Computed values

Within r2SCAN+rVV10, Zr(OiPr)4 adsorbed on α-cristobalite SiO2(101) with 4.9 single silanols per nm² (molecularly adsorbed at 0.61 per nm²) (remark: at best metastable, as a reacted form is lower in r2SCAN+rVV10) is found to have a q_ads (Bader, net) of 0.06 e and a ΔE_vac on adsorption of -0.33 eV.